Calculated properties

crystal	case	method	remark	partial charge of the reacting Al atom at the transition state from Bader analysis [e]	partial charge of the reacting O atom at the transition state from Bader analysis [e]	partial charge of the reacting Si atom at the transition state from Bader analysis [e]	partial charge of the reacting Cl atom at the transition state from Bader analysis [e]
a-Al2O3 with an OH site density of 7.2 sites/nm²	reaction SiMe2Cl2 → SiMe2Cl* + Cl* (SiMe2Cl2 = dichlorodimethylsilane), 1.11 nm² cell	r2SCAN+rVV10	one patch of a glass that a learned potential made; the slab has a lower form	2.58	-1.47	2.94	-0.78